Formula, Space group, System, Functional, Remark, Result
"2×1-reconstructed Si(001), otherwise H-terminated", -, "reaction Si2H6(g) → SiH3* + SiH3* (dissociative adsorption; SiH3 goes to the Si atom and SiH3 to the Sn atom) at the two atoms of one dimer (bare Si and bare Sn), lateral cell area of 2.36 nm²", transition-state theory on r2SCAN+rVV10, this method missed its lab check on barriers; one fragment hasn't reached its own site, "log10 of the reaction rate per free site in s⁻¹ from the gas at 1 Torr and 400 °C 1.6; log10 of the reaction rate per free site in s⁻¹ from the gas at 1 Torr and 600 °C 1.7; log10 of the reaction rate per free site in s⁻¹ from the gas at 1 Torr and 800 °C 1.7; log10 of the reaction rate per free site in s⁻¹ from the gas at 1 Torr and 1000 °C 1.8; log10 k (s⁻¹) for barrier crossing from the adsorbed state, 400 °C 8.7; log10 k (s⁻¹) for barrier crossing from the adsorbed state, 600 °C 9.5"
ordered Ge0.25Si0.75, P-4m2, "Ir at the Si position, ordered alloy, Wyckoff position 1c with 4 Si neighbors at an average distance of 2.36 Å, chemical potentials of the pure elements", r2SCAN with HSE06 band edges, not checked against measurements, midgap formation energy 0.31 eV; q minimizing the formation energy E_f(q) at EF = Eg/2 above the VBM 1 e
the gas-phase ion-pair formation e⁻ + Ta(NtBu)(NH2)2 → Ta(NtBu)(NH2)⁺ + NH2⁻ + e⁻, -, -, ωB97M-V//ωB97X-D3(BJ), not checked against measurements, reaction threshold energy from thermochemistry at 0 K 10.25 eV
the (11-27)[1-100] symmetric tilt grain boundary in hcp Ru, -, -, DFT-r2SCAN, -, nearest-neighbor Ru-Ru distance (shortest) 2.37 Å
low-density non-crystalline InGaZnO4 (mass density 4.75 g/cm³), -, "Zn atom (bonded to 4 O; 3.64 Å from the defect) at interstitial H (charge -1; as H on metal; nearest metals Ga at 1.7 Å, Zn at 1.7 Å, Zn at 3.4 Å, In at 3.6 Å and Zn at 3.6 Å)", LAK on r2SCAN geometries, such values missed their lab check; a learned potential made the glass; usually not the lowest form at this charge, ⁶⁷Zn quadrupolar coupling constant C_Q -8.3 MHz
Zr5Pb3, P63/mcm, relaxed using the r2SCAN functional, DFT-r2SCAN, -, average Fermi velocity 3.42 ×10⁵ m/s
NbIr3, Pm-3m, relaxed using the r2SCAN functional, HSE06 + Boltzmann transport with a constant mean free path, the same calculation in r2SCAN missed its lab check, ordinary low-field Hall coefficient RH at 295 K (negative for electrons) 0.550 ×10⁻¹⁰ m³/C
rocksalt-structured AlN with substitutional Dy at a cation fraction of 16.7%, -, "zero stress, one Al40Dy8N48 special quasirandom structure (SQS)", HSE06 on r2SCAN+rVV10 geometries, this method missed its lab check; 4f levels left out, computed energy band gap (counting any defect levels) 3.17 eV
adsorbed SiH4 on amorphous Ta2O5 at an OH coverage of 4.7 groups per nm², -, "undissociated, 0.79 molecules/nm²", HSE06-D3//r2SCAN+rVV10, "not checked against measurements; one small patch, and a learned potential made the glass; the surface is metastable, as it has a lower form", Ead (negative values indicate attraction to the surface) -0.51 eV
"a-SiO2 (1 OH per 6 Si, Si36O75H6 supercell)", -, "one H2 molecule, single-cell bottleneck in a ring containing 12 silicon and 12 oxygen atoms, center-to-nearest-atom distance 2.43 Å in the pristine glass, closest approach 2.40 Å between H and O, evaluated at the transition state", r2SCAN+rVV10, the glass is a bond-switching model, highest harmonic normal-mode frequency of the gas species with the glass network fixed 4400 cm^-1; 2nd highest harmonic frequency of the guest (host atoms fixed) 550 cm^-1; rigid-host harmonic frequency ω of guest mode 3 (in descending order of frequency) 350 cm^-1; 4th highest harmonic eigenfrequency of the guest with the glass immobilised 290 cm^-1; 5th highest harmonic eigenfrequency of the guest with the glass immobilised 220 cm^-1
Rh2Si, Pnma, "randomly distributed Rh_Si substitutional defects, Si-site fraction 19%, overall site fraction 6.2/100", DFT-PBEsol, the perfect host distorts too, "RMS atomic displacement from lattice sites 0.13 Å; largest principal strain against the perfect crystal at equal volume (in any cell, uncertain by up to 2 points) 2.0 %"
3-layer stack of WSi2N4 in AbBcBbA BaAcAaB AbBcBbA stacking, -, "anion positions in capital letters, lowest atomic plane first", optB86b-vdW, not checked against measurements, "⟨φ⟩_2 − ⟨φ⟩_1 (layer averages of the electrostatic potential at the atoms, numbered from the lowest layer) 5.3 mV; ⟨φ⟩_3 − ⟨φ⟩_2 (layer averages of the electrostatic potential at the atoms, numbered from the lowest layer) -5.3 mV"
ordered Si0.5Ge0.5, F-43m, "Ge knock-on, PKA bonded to 4 Si, 144-atom supercell, T = 0 K, recoil about 3° off [111] and 68° from the direction to a bonded neighbor, impact parameter 2.1 Å with the Si atom 4.1 Å ahead", r2SCAN molecular dynamics, -, highest kinetic energy reached by any atom except the primary knock-on atom after a recoil of 6.91 eV 1.8 eV; highest kinetic energy reached by any atom except the primary knock-on atom after a recoil of 8.29 eV 2.6 eV; highest kinetic energy reached by any atom except the primary knock-on atom after a recoil of 9.95 eV 3.2 eV; highest kinetic energy reached by any atom except the primary knock-on atom after a recoil of 11.9 eV 0.5 eV; highest kinetic energy reached by any atom except the primary knock-on atom after a recoil of 13.1 eV 0.6 eV; highest kinetic energy reached by any atom except the primary knock-on atom after a recoil of 14.3 eV 0.9 eV
amorphous InGaZnO_x (In/Ga/Zn molar ratio 2/1/2), -, "O atom (bonded to 2 In and 2 Zn; 3.17 Å from the defect) at an O vacancy (charge 0; the missing O was bonded to 1 In, 1 Ga and 1 Zn; nearest metals Ga at 1.5 Å, Zn at 1.6 Å, In at 2.2 Å, Zn at 3.3 Å and Zn at 3.4 Å)", DFT-r2SCAN, not checked against measurements; a learned potential made the glass; with the core hole its sign may differ, "initial-state ΔBE(O 1s) vs. the O mean in the defect-free film 0.19 eV; O 1s binding energy shift in the initial-state approximation, relative to the same atom without the defect -0.14 eV"
SiHBr2* → SiHBr* + Br* on the Si-terminated tetragonal MoSi2(112) surface, -, -, harmonic transition-state theory on optB88-vdW//rev-vdW-DF2, the same calculation in rev-vdW-DF2 missed its lab check on barriers; the saddle is mainly another motion than the bond's breaking, "log10(kf/s⁻¹) at 200 °C 9.5; log10(kf/s⁻¹) at 300 °C 10.0; log10(kf/s⁻¹) at 400 °C 10.3; 300 °C reverse rate constant per site at unit coverages, log10(k/s⁻¹) 6.7"
amorphous InGaZnO_x (In/Ga/Zn molar ratio 4/2/3), -, "O atom (neighbours Zn at 1.95 Å (which has 5 O), In at 2.14 Å (5 O), In at 2.26 Å (5 O), In at 2.28 Å (5 O)), quenched structure 3, no defects, broadening of 1 eV, energy axis shifted so the ZnO peak matches experiment", r2SCAN with half a core hole, such values missed their lab check; a learned potential made the glass, O K-edge absorption onset at a cross section of 0.25 Mb 531.56 eV; intensity-weighted mean energy of the O K-edge absorption (528–548 eV) 538.46 eV; O K-edge XAS peak position (1st of 4 peaks) 534.6 eV; O K-edge absorption peak energy (2nd of 4 peaks) 536.9 eV; O K-edge photoabsorption peak location (no. 3 of 4) 541.3 eV; oxygen K-edge absorption peak energy (4th of 4 peaks) 545.7 eV
the reactant complex of the gas-phase protolysis InF3 + HI → InF2I + HF, -, singlet, r2SCAN-D4//ωB97X-D3(BJ), not checked against measurements, "H(298 K) − ΣH(free reactants, 298 K) -52.7 kJ/mol"
amorphous InGaZnO_x (In/Ga/Zn molar ratio 2/1/1), -, "O atom (neighbours Zn at 1.98 Å (which has 4 O), In at 2.06 Å (5 O), In at 2.09 Å (6 O)), quenched structure 2, no defects, broadening of 1 eV, energy axis shifted so the ZnO peak matches experiment", r2SCAN with a full core hole, not checked against measurements; a learned potential made the glass, cross section at the 1st of 3 maxima in the O K-edge NEXAFS spectrum 0.87 Mb; X-ray absorption cross-section σ at the 2nd of 3 O K-edge peaks 0.78 Mb; O K-edge NEXAFS cross section at the 3rd of 3 maxima 0.37 Mb
a free-standing (101) film of 5 cation layers cut from tetragonal (P42/nmc) ZrO2, -, "indexed on a 3.6 × 3.6 × 5.2 Å cell, at +3% biaxial strain, bare", r2SCAN+rVV10, not checked against measurements, in-plane normal stress of the equally strained bulk along the 7.41 Å lattice vector (positive in tension) 8.30 GPa; in-plane σ_bulk perpendicular to the 7.41 Å cell edge at the same strain (σ > 0 in tension) 3.92 GPa; unsigned in-plane shear stress of the strain-matched bulk in the direction of the 7.41 Å cell edge 0.01 GPa
sinoite (Si2N2O), -, "C–C defect pair (C_N–C_N), charge +1, spin 1/2, about C1 symmetry, nucleus: C with 3 Si at 1.82 to 1.87 Å, part of the defect and with the most spin", DFT-HSE06, this charge is never the stable one, carbon-13 contact hyperfine coupling 48.1 MHz; anisotropic ¹³C HFC A_aniso (A∥ = A_iso + 2A_aniso) 59.9 MHz; spin density integrated over the atom's Voronoi cell 0.642 electrons; PAW-sphere s spin population of the atom 0.017 electrons; p contribution to the site's PAW-sphere spin magnetisation 0.297 electrons
low-k organosilicate glass (SiCOH) with a 1:3 CH3:Si ratio (Si30C10O55H30 supercell), -, "reaction Si-CH3 + NH3 → Si-NH2 + CH4 of one molecule with one Si-CH3 bond, scission of one 1.83 Å bond chosen for its low-energy product, with 3 O and 1 C around the attacked silicon and 3 H and 1 Si around the leaving carbon, whose other bonds lie 109°, 112° and 113° from it", transition-state theory on r2SCAN+rVV10, not checked against measurements; the glass is a bond-switching model; may be several orders of magnitude too high; no tunnelling or back reaction, "log₁₀ k (k in s⁻¹, from the reactant complex, 25 °C) -17.9; log10 of the reaction rate per bond in s⁻¹ at 25 °C, in equilibrium with the gas at 1 bar -27.3"
aqueous-phase H2O2 oxidation of the Ge-H bond in the GeH(GeH3)2-H cluster model of Ge, -, "etchant conc. 1 M, single-step oxidation, 3 added explicit H₂O", ωB97M-V/C-PCM//B3LYP-D4, "this method missed its lab check; the change with temperature is unreliable; B3LYP-D4 and ωB97M-V disagree, so the saddle may be misplaced; probably too high, as this functional overestimates saddles with a long O-O bond; ωB97M-V's barriers for Ge and SiGe are far above those from measured etch rates", base-10 logarithm of the per-bond Eyring rate in s⁻¹ at 80 °C and an etchant concentration of 1 mol L⁻¹ -14.1
isolated neutral Ar–I atom pair, -, "zero of energy at infinitely separated atoms, lowest electronic state obtained", scalar-relativistic PBE0, not checked against measurements, pair interaction energy at an interatomic distance of 0.25 Å 9863.2 eV; pair interaction energy at an interatomic distance of 0.3 Å 6520.8 eV; pair interaction energy at an interatomic distance of 0.35 Å 4400.9 eV; pair interaction energy at an interatomic distance of 0.4 Å 3094.5 eV; pair interaction energy at an interatomic distance of 0.45 Å 2255.1 eV; pair interaction energy at an interatomic distance of 0.5 Å 1695.7 eV
a-Si3N4 with an areal density of 4.3 per nm² for NH2 and 4.3 per nm² for NH, -, "SiH4 adsorbed, 10 Pa gas pressure, 1.16 nm² cell", transition-state theory on HSE06-D3(BJ)//r2SCAN+rVV10, not checked against measurements; one patch of a glass that a learned potential made; the slab has a lower form, "log10 θeq of the intact molecule at 250 °C, neglecting reactions -6.5"
bare Cu(111), -, "inhibitor layer of ethanethiol (bound by EtSH → C2H5S* + ½ H2), 1.48 nm² cell", r2SCAN+rVV10, this method missed its lab check on layers' densities and losses, "saturation coverage, until sites run out or further molecules gain over 1.0 eV less than the first 6.1 molecules per nm²"
"Sn(NMe2)4 adsorbed on chlorinated rutile TiO2(110), with 2.6 terminal Cl and 2.6 bridging Cl per nm²", -, "undissociated, 0.87 molecules/nm²", r2SCAN+rVV10, "the gap nearly closes, so it's sensitive to the cell and method; a bond of the surface opens", net Bader charge of the adsorbate 0.20 e; vacuum level shift upon adsorption -1.35 eV
"layer-ordered wurtzite GaN with Sc on 25% of cation sites, filling one basal plane after the next adjacent one", -, "Ga36Sc12N48 supercell, cell shape and volume relaxed to zero stress", DFT-HSE06, not checked against measurements, "ε⊥^S (static, E ⊥ c) 10.36; static dielectric tensor component ε33 at fixed strain 11.07"
tetragonal (P42/nmc) HfO2:La with La at a cation-site fraction of 6.25% and compensating V_O at an O-site fraction of 1.56%, -, "epitaxially strained to the (111) plane of the polar phase at -3% biaxial strain, in its own lowest-energy orientation, single Hf30La2O63 SQS", DFT-r2SCAN, "not checked against measurements; the tetragonal cell is distorted, and is tetragonal only on average", one third of the trace of the optical dielectric tensor 4.71
HfO2 (Pca2₁) doped with C at 6.25% of the cation sublattice, -, "unstressed, one Hf30C2O64 SQS, uniform polarization inversion, polar → tetragonal → reversed polar", r2SCAN+rVV10, "the tetragonal structure is no minimum here, so the path may pass by others", "average anion displacement during polarization switching, measured against the cations 0.531 Å; effective charge of an anion over its travel -1.96 e"
dissociation of CFBrI into CFI and Br in the gas phase, -, -, CCSD(T)//ωB97X-D3(BJ), not checked against measurements, bond dissociation energy D_0 1.96 eV
a-In-Zn-O (cation ratio In:Zn = 1:3), -, "Zn atom (bonded to 4 O; to 5 O without the defect; 2.66 Å from the defect) at an O vacancy holding one H (charge -1; as H on metal; the missing O was bonded to 3 In and 1 Zn; nearest metals In at 1.7 Å, Zn at 2.0 Å, Zn at 2.2 Å, Zn at 2.7 Å and Zn at 3.0 Å)", DFT-r2SCAN, "such values missed their lab check; a learned potential made the glass; it may ionize in a larger cell; metals trap two of the electrons, and in HSE06 such forms are almost never as stable as charge +1", ⁶⁷Zn quadrupolar coupling constant C_Q 14.6 MHz; ηQ 0.49
regular Si-O bond near the interface of HfO2/SiO2 on Si0.75Ge0.25(001) strained to Si, -, "0.5 Å into the amorphous SiO2 from interface 1, the upper (001) face of Si0.75Ge0.25 against SiO2, total charge 0, reaction: Si-O + HF → Si-F + H-O", r2SCAN+rVV10 + transition-state theory with a kT/h prefactor, one path at one site in one model; not checked against measurements, "decadic logarithm of the forward rate constant in 1/s, corrected for zero-point energy, at 125 °C 1.7; decadic logarithm of the forward rate constant in 1/s, corrected for zero-point energy, at 400 °C 6.5; log10 of the ZPE-corrected reverse rate constant in s⁻¹ at 125 °C 4.0; log10 of the ZPE-corrected reverse rate constant in s⁻¹ at 400 °C 7.9"